Within LDA, wurtzite Al0.75Sc0.25N with Ga on 16.7% of the cation sites ((0001) film at -3% biaxial strain, one quasi-random Al28Sc12Ga8N48 cell, lowest unconstrained path found for polarization reversal in 48 formula units) (remark: not checked against measurements) is found to have a ferroelectric switching energy barrier of 93.8 meV per formula unit.
Within transition-state theory on ωB97M-V//r2SCAN+rVV10, the reaction O-H* + SiH3(NSi2H6) → O-SiH3* + disilazane (first ligand exchange) on amorphous SiO2 with 4.1 OH per nm² (1.45 nm² cell) (remark: r2SCAN+rVV10 missed its lab check on barriers; one patch of a glass that a learned potential made) is found to have a log10[k(300 °C)/s⁻¹], starting from the adsorbed state of 6.0 and a log10[k(400 °C)/s⁻¹], starting from the adsorbed state of 6.7.
the gas-phase dissociative ionization e⁻ + PMe → P + CH3⁺ + 2 e⁻ was studied in ωB97M-V//ωB97X-D3(BJ) (remark: not checked against measurements), where its thermochemical threshold at 0 K equals 12.53 eV.
Within optB88-vdW//rev-vdW-DF2, CH3C adsorbed on Al-terminated Al3Ta(110) (remark: the same calculation in rev-vdW-DF2 missed its lab check) is found to have a formation energy (reference species: CH4(g), H2(g)) of 1.98 eV.
Within r2SCAN+rVV10, the reaction Zr* + 4 F* + H(Me2amd)(g) → Zr vacancy + ZrF3(Me2amd)(g) + HF(g) (Me2amd = N,N'-dimethylacetamidinate) at a top Zr atom (originally bonded to 6 F) on ZrF4(100) in the β phase (in-plane supercell area: 1.54 nm2) (remark: this method missed its lab check on which materials etch) is found to have an overall reaction energy, normalised to the number of atoms removed of 3.75 eV.
Within rev-vdW-DF2, CH3CH2CH2_ads → CH3CHCH2_ads + H_ads on silicon-terminated Mo3Si(110) is found to have a dTS(C-H), breaking bond of 1.71 angstrom, a TS imaginary mode frequency with a frozen slab (absolute value) of 884 cm⁻¹, a Bader charge on the adsorbate in the transition state (net) of -0.91 e and a ΔZPE‡ (forward) of -0.17 eV.
Within PBE0-D3(BJ)//ωB97X-D3(BJ), the gas-phase ligand exchange MoH2Cp2 + SiH2I2 → MoHCp2I + SiH3I (remark: not checked against measurements; part of the path wasn't followed, so the barrier may be higher) is found to have an activation enthalpy ΔH‡ at 298 K for the singlet pathway from isolated reactants of 83.2 kJ mol⁻¹.
Na in an interstitial position in beta-gallium(III) oxide was studied in r2SCAN, where its Bader charge on Na for defect charge state q = +1 equals 0.83 e.
The reaction F(g) → F(surface) on F/Al(110) with 6.7 F atoms nm⁻² adsorbed on the originally clean surface (in-plane supercell area: 0.90 nm2) was studied in r2SCAN+rVV10 (remark: this method missed its lab check; a rebuilt layer, which a real surface needn't reach), where its coverage-averaged reaction energy, 0 → this coverage equals -5.67 eV.
Within DD-RSH-CAM, Gd on In's site in ZnInGaO4 (R3m) is found to have a lowest charge state that is stable of 0.00 e.
Within LAK + Landauer transport, Si guest atoms at the symmetric (11-24)[1-100] tilt boundary of hcp Ru (solute in interstitial positions, 1.55 per nm² of boundary area) (remark: the same calculation in r2SCAN missed its lab check on pure metals' clean boundaries; may not be converged) is found to have an increase in resistance-area product over the clean boundary of -0.059 fΩ m², a specific resistance (resistance × area) of 0.690 fΩ m², a mean reflection coefficient for electrons of 54.9 % and an area-normalized Landauer conductance of 0.7965 ×10¹⁵ S/m².
Within rev-vdW-DF2, NO-covered Al/Ir-terminated IrAl(110) (periodic surface cell of 1.02 square nanometres) (remark: at best metastable in rev-vdW-DF2) is found to have a Φ at 13.7 adsorbates per nm² of 6.65 eV and an average net Bader charge on each adsorbate at 13.7 nm^-2 of -0.57 e.
the rock-salt phase of AlN containing 8.33 at.% Mg (cation basis) and 8.33 at.% O (anion basis) (cell and ions relaxed to zero stress, single Al44Mg4N44O4 SQS cell) was studied in r2SCAN (remark: not checked against measurements), where its a lattice parameter equals 4.056 angstrom.
An Al atom (bonded to 3 Cl, and to N of the surface) of intact adsorbed AlCl3 on (0001) face of beta-Si3N4 bearing 6.0 NH2 and 6.0 NH species per square nanometre (adsorbed at a surface density of 0.67 × 10¹⁴ per cm²) was studied in r2SCAN+rVV10, where its length of the shortest aluminum–chlorine bond equals 2.13 angstrom, its longest Al–Cl bond length equals 2.14 angstrom, its distance from adsorbate Al to the bonded surface N atom equals 1.92 angstrom and its height relative to the topmost heavy atom of the surface before adsorption equals 1.8 angstrom.
V_O near the a-Al2O3/a-InGaZnO4 interface (1.2 Å from interface 1 in a-Al2O3, coordinated by 2 Al and 1 Ga, EF at the a-InGaZnO4 VBM, chemical potential referenced to O2 molecules) was studied in r2SCAN (remark: one site in one model; includes a wider rearrangement of the stack; not converged with the cell's size; a lower structure may be missing; not checked against measurements), where its defect formation energy in charge state +2 equals 0.12 eV.
Within ωB97M(2)//PBE0-D3(BJ), the gas-phase reaction Ge(SiMe3)Cl3 → GeCl3 + SiMe3 is found to have a bond dissociation enthalpy (BDE) at 298 K of 337.4 kJ mol⁻¹.
Within unimolecular rate theory on PBE0-D3(BJ), gaseous CH3C(CH2)CH3 (p = 10 Pa, p(N2) = 100 Pa) (remark: the same calculation in ωB97M-V missed its lab check on main-group rates; faster routes may be missing) is found to have an upper-limit log10 k_tot (k_tot in s⁻¹), single-step unimolecular dissociation, all channels, 100 °C of -32.0, an upper-limit log10 k_tot (k_tot in s⁻¹), single-step unimolecular dissociation, all channels, 200 °C of -21.5, an upper-limit log10 k_tot (k_tot in s⁻¹), single-step unimolecular dissociation, all channels, 300 °C of -14.7, an upper-limit log10 k_tot (k_tot in s⁻¹), single-step unimolecular dissociation, all channels, 400 °C of -9.8 and a lower bound on decomposition temperature T_dec, defined by a total one-step unimolecular rate of 0.01 s⁻¹ of 665 °C.
Within r2SCAN+rVV10, a Xe atom (bonded to Ta of the surface) of reacted XeF2 (split into Xe (on Ta) and 2 × F (on Ta)) on distorted form of the adsorbate-free c-TaN(100) surface (adsorbed at a surface density of 0.65 × 10¹⁴ per cm²) (remark: the thin slab distorts; the surface is metastable, as it has a lower form; other products may be lower) is found to have a distance from adsorbate Xe to the bonded surface Ta atom of 3.16 angstrom and a height relative to the topmost heavy atom of the surface before adsorption of 2.5 angstrom.
An O atom (bonded to 2 In and 2 Zn at 1.99 to 2.15 Å) (the lower in coupling of 2 such) in amorphous In-Ga-Zn oxide (In:Ga:Zn = 5:1:6) (defect-free, quenched sample 2) was studied in r2SCAN with semicore states (remark: such values missed their lab check; a learned potential made the glass), where its ¹⁷O C_Q equals -2.46 MHz.
Within ωB97X-D3(BJ), gaseous SbPhCl2⁻ (doublet, anion of: dichloro(phenyl)antimony) is found to have a zero-point energy EZP of 2.519 eV.
Within B2GP-PLYP-D3(BJ)//ωB97X-D3(BJ), gaseous WCl5(OEt) (name: pentachloro(ethoxo)tungsten) (remark: not checked against measurements; the ion is at best metastable) is found to have an IE_ad of 9.60 eV.
the dissociation of adsorbed MoF into adsorbed Mo and F on Mo(110) with 8.9 preadsorbed C atoms per nm² (periodic surface cell of 1.12 square nanometres) was studied in rev-vdW-DF2 (remark: this method missed its lab check on clean surfaces' barriers; the surface itself rearranges; the layer rearranges into a lower form than its reference; the layer has a lower arrangement that the search missed; the barrier may be too high, as the path starts above the reactants' lowest state; the layer rearranges into a higher form than its reference, and a lower one may exist; may include a further rebuilding of the surface; the barrier may be too low, as DFT didn't follow the whole path), where its transition-state energy relative to the separately adsorbed products equals 1.23 eV.
Within HSE06 on r2SCAN geometries, a Ga atom (bonded to 4 O at 1.81 to 1.88 Å) in amorphous indium-gallium oxide (1:1 In:Ga) (melt-quench model no. 1, without defects) (remark: such values missed their lab check; a learned potential made the glass) is found to have a ⁷¹Ga QCC (C_Q) of 15.1 MHz.
the [Ga(NO2)(H2O)5]²⁺ complex in water (octahedral, singlet, ligand bound by 1 O; ligand, in any protonation state: nitrite) was studied in B3LYP-D4/C-PCM with 12 explicit outer waters, where its average Ga–O(ligand) bond length equals 2.002 angstrom, its mean bond length ⟨Ga–Ow⟩ equals 2.004 angstrom, its total number of HBs donated to the outer solvating waters equals 10 and its nHB accepted from outer-shell waters equals 2.